{"compound": "amorphous InGaZnO4 (cooled at 3 K/ps)", "system": "Ga atom (bonded to 4 O at 1.81 to 1.84 Å), defect-free, quenched sample 7", "method": "LAK on r²SCAN geometries", "remark": "such values missed their lab check; a learned potential made the glass", "quadrupole interaction constant C_Q of the ⁷¹Ga nucleus [MHz]": -5.6}
{"compound": "reaction W(OH)(g) + e⁻ → W⁻(g) + OH(g)", "method": "B2GP-PLYP-D3(BJ)//ωB97X-D3(BJ)", "remark": "not checked against measurements; includes a large, rough spin-orbit shift; a ground state's spin is unsure", "thermochemical threshold Eth(0 K) [eV]": 3.63}
{"compound": "free-standing HfO2 slab (parent phase: polar orthorhombic Pca21, orientation: (010), cation layers: 6)", "system": "polar direction c, surface excess of 1 O per 26 Å² on each side, as peroxo species", "method": "one-shot HSE06 on r²SCAN+rVV10 orbitals and geometries", "remark": "not checked against measurements", "E_surf (mean of both faces, relative to the crystal and free O2 at 0 K) [J/m²]": 2.07, "energy above the monoclinic bulk (space group P21/c), with O2 referenced to the free molecule at 0 K [meV per cation]": 639.3, "ΔE_bulk of the parent phase relative to the m-phase (P21/c) [meV per cation]": 71.9, "oxygen adsorption energy E_ads per adatom in the peroxo configuration, with respect to the clean film and O2 (exothermic if negative) [eV]": 0.227, "IP − IP_bare (each from the bulk valence band edge and averaged over both faces) [eV]": -0.03}
{"compound": "O-precovered Ru(0001) (3.9 O per nm²) with adsorbed CHOH", "system": "simulation cell of 1.02 nm² in the surface plane", "method": "rev-vdW-DF2", "Bader charge on the adsorbate (net) [e]": -0.28, "adsorption-induced work function change [eV]": -0.44, "top harmonic vibrational frequency of the adsorbed species [cm^-1]": 3518}
{"compound": "gas-phase EI fragmentation pathway MoOS2 + e⁻ → MoOS + S⁺ + 2e⁻", "method": "B2GP-PLYP-D3(BJ)//ωB97X-D3(BJ)", "remark": "not checked against measurements", "thermochemical threshold Eth(0 K) [eV]": 14.84}
{"compound": "Ge(100)(2×1) with two H atoms per dimer (one on each Ge)", "system": "etch step (*Ge)2(*GeH)GeF + HF(g) + NH3(g) → (*Ge)(*GeH)GeF2 + *GeH + NH3(g) (HF breaking the Ge-Ge back bond, with NH3 as the proton's relay), periodic slab with a lateral area of 1.28 nm²", "method": "r²SCAN+rVV10", "zero-point correction ΔE_ZPE to the adsorption energy of the co-adsorbed reactant pair [eV]": 0.15, "ZPE(separated products) − ZPE(separated reactants) [eV]": 0.00}
{"compound": "gaseous HfCp2Cl2", "system": "name: dichlorobis(cyclopentadienyl)hafnium", "method": "binary-encounter-Bethe (BEB) theory on Hartree-Fock orbitals with an ωB97M-V threshold", "remark": "not checked against measurements; Hartree-Fock's electronic state may differ from DFT's", "peak electron-impact total ionization cross section (TICS) [Å²]": 30.6, "electron energy at which the ionization cross section peaks [eV]": 73}
{"compound": "splitting of CH3N(CH)NH2* into co-products CH3NCH* and NH2* on the (111) face of nickel", "method": "rev-vdW-DF2", "N–N distance at the transition state (breaking bond) [Å]": 1.87, "ν_imag of the transition state (magnitude, slab frozen) [cm^-1]": 436, "net Bader charge of the adsorbate at the transition state [e]": -0.41, "ZPE correction to Ea,fwd [eV]": -0.10}
{"compound": "SiO2 on (001)-oriented Si (structure model 2)", "system": "Si dangling bond (backed by three Si, a centre of the Pb family) near the interface, 1.1 Å into the Si from interface 1, total charge 0, reaction: Si-H → H in one of that atom's back bonds", "method": "r²SCAN + transition-state theory with a kT/h prefactor", "remark": "one path at one site in one model; the same calculation in HSE06 missed its lab check", "log10(k_forward [s⁻¹]), ZPE included, at 125 °C": -7.1, "log10(k_forward [s⁻¹]), ZPE included, at 400 °C": 1.3, "base-10 logarithm of the reverse rate constant (s⁻¹) including zero-point energy at 125 °C": 10.7, "base-10 logarithm of the reverse rate constant (s⁻¹) including zero-point energy at 400 °C": 11.9}
{"compound": "H-covered Si(001)-2×1, calculated in a cell of four dimers", "system": "reaction H* + H* → H2(g) (recombinative desorption) at the two atoms of one dimer (Si-H and Si-H), 1.18 nm² cell", "method": "r²SCAN+rVV10", "remark": "not checked against measurements", "E_rxn to fully separated products [eV]": 2.22, "ΔE_rxn (adsorbed products, before desorption) [eV]": 2.18, "desorption energy E_des (gaseous product) [eV]": 0.04}
{"compound": "bare RuAl(110)", "system": "In atom (in CH3In; bonded to C, and to 2 Ru and 2 Al of the surface) of reacted InMe3 (split into CH3In (on Al and Ru) and 2 × CH3 (on Al and Ru)), coverage 1.00 per nm²", "method": "PBEsol ΔSCF on r²SCAN+rVV10 geometries", "remark": "its lab check passed, but had no case like this; its calibration, in a metal, may not carry over; other products may be lower", "In 3d5/2 core-level binding energy relative to EF (calibrated against one experimental peak) [eV]": 443.81}
{"compound": "bixbyite In2O3", "space_group": "Ia-3, cubic", "system": "B_{In} defect, In site with C2 symmetry, neutral charge state, off-site B resembling an interstitial-vacancy pair", "method": "HSE", "interatomic distance between B and the 5th nearest of the oxygen atoms neighboring it or its starting position [Å]": 3.11, "B–O bond-stretching force constant (5th closest O atom among the neighbours of B and of its original site) [eV/Å²]": -0.7, "interatomic distance between B and the 6th nearest of the oxygen atoms neighboring it or its starting position [Å]": 3.43, "B–O bond-stretching force constant (6th closest O atom among the neighbours of B and of its original site) [eV/Å²]": -0.6}
{"compound": "Ta2N", "space_group": "P-31m", "system": "F trapped at a vacancy of N, the lowest of the inequivalent N sites, F next to 4 Ta and 2 N", "method": "r²SCAN", "q_Bader(F) [e]": -0.85, "QTAIM atomic basin volume of F [Å3]": 7.8}
{"compound": "gaseous VH2", "system": "name: vanadium dihydride", "method": "ωB97M-V without VV10//ωB97X-D3(BJ)", "magnitude of the dipole moment [D]": 3.41}
{"compound": "aqueous half-reaction [Co(OH)3(H2O)3] + H⁺ + e⁻ ⇌ [Co(OH)2(H2O)4]", "method": "ωB97M-V/SMD//B3LYP-D4 with 12 explicit outer waters", "remark": "the method's mean absolute error on like measurements is 0.19 V", "standard potential E° vs. SHE [V]": 1.55}
{"compound": "ZnO bulk", "space_group": "P63mc", "system": "etch reaction ZnO(s) + 2 HCl(g) + 2 PEt3(g) → ZnCl2(PEt3)2(g) + H2O(g)", "method": "r²SCAN+rVV10", "ΔE_rxn per atom removed (overall reaction) [eV]": -2.36}
{"compound": "a-Ga-Zn-O (cation ratio Ga:Zn = 1:2)", "system": "Ga atom (bonded to 4 O; 3.80 Å from the defect) at interstitial H (charge -1; as a hydroxyl; nearest metals Ga at 2.3 Å, Zn at 2.3 Å, Zn at 2.4 Å, Zn at 2.6 Å and Zn at 2.7 Å)", "method": "r²SCAN", "remark": "such values missed their lab check; a learned potential made the glass; metals trap two of the electrons, and in HSE06 such forms are almost never as stable as charge +1; includes a lasting rearrangement of the glass", "quadrupole interaction constant C_Q of the ⁷¹Ga nucleus [MHz]": 26.3, "EFG asymmetry parameter η": 0.21}
{"compound": "gas-phase dissociative ionization e⁻ + Mo(EtCp)(NO) → Mo(NO) + EtCp⁺ + 2 e⁻", "method": "PBE0-D3(BJ)//ωB97X-D3(BJ)", "remark": "not checked against measurements; a ground state's spin is unsure", "thermochemical threshold Eth(0 K) [eV]": 11.32}
{"compound": "(La, P)-codoped t-Hf0.5Zr0.5O2 (P42/nmc) with dopants on 6.25% and 6.25% of cation sites, respectively", "system": "zero stress, one Hf14Zr14La2P2O64 special quasirandom structure (SQS)", "method": "r²SCAN+rVV10", "remark": "the tetragonal cell is distorted, and is tetragonal only on average", "Bader charge of La (average) [e]": 2.17, "Bader charge of Hf (average) [e]": 2.73, "Bader charge of Zr (average) [e]": 2.69, "Bader charge of P (average) [e]": 3.87, "Bader charge of O (average) [e]": -1.38}
{"compound": "AlN(10-10), outermost Al atoms each bonded to one NH2, outermost N atoms each bonded to one H", "system": "reaction N-AlCl2* + NH3 → N-AlCl(NH2)* + HCl (co-reactant's ligand exchange; following N-H* + AlCl3 → N-AlCl2* + HCl; the grafted Al is bonded to one N and two NH2 of the surface), 0.93 nm² slab cell", "method": "ωB97M-V//r²SCAN+rVV10", "remark": "not checked against measurements", "ΔE_ads before reaction (negative if bound) [eV]": -0.50, "reaction energy with both reactants and products at infinite separation [eV]": 1.04, "E(adsorbed products) − E(separated reactants), before desorption [eV]": -0.03, "desorption energy E_des (gaseous product) [eV]": 1.07}
{"compound": "OH⁻-mediated Si–N bond breaking in the Si(OH)3-NHSiH3 cluster model of silicon nitride in water", "system": "3 additional explicit water molecules, 1 M etchant, associative mechanism", "method": "r²SCAN-D4/SMD//B3LYP-D4", "remark": "this method missed its lab check; ωB97M-V's Si-N barriers are far below those from measured etch rates", "Gibbs energy of activation at 25 °C taken as the largest increase from the reactants or any preceding minimum [kJ/mol]": 52.4, "log10 of the pseudo-first-order Eyring rate constant per bond in s⁻¹ at 25 °C and 1 mol/L etchant": 3.6}
{"compound": "TMA precursor adsorbed on bare Mo(110)", "system": "intact molecule, surface coverage 0.89 nm^-2", "method": "rev-vdW-DF2", "remark": "the same calculation in r2SCAN+rVV10 missed its lab check; counts from the monomer, though the vapour can be largely dimers; at best metastable, as a reacted form is lower in r2SCAN+rVV10", "energy of adsorption, negative when adsorption is favorable [eV]": -1.86}
{"compound": "(11-26) twin boundary of WC-structured MoP", "method": "r²SCAN", "radius of the largest empty sphere, measured to the nearest atom center [Å]": 2.17}
{"compound": "Mg2Au", "space_group": "Pnma, orthorhombic", "system": "r2SCAN-relaxed structure, b < a < c", "method": "r²SCAN + Boltzmann transport with a constant mean free path", "remark": "not checked against measurements", "transverse orbital magnetoresistance ratio averaged over three axes for field times mean free path of 100 T nm [%]": 4.0, "transverse orbital magnetoresistance ratio averaged over three axes for field times mean free path of 1000 T nm [%]": 67, "orbital Δρ/ρ (B ∥ I, three-axis average, Bℓ = 100 T nm) [%]": 2.4, "orbital Δρ/ρ (B ∥ I, three-axis average, Bℓ = 1000 T nm) [%]": 34}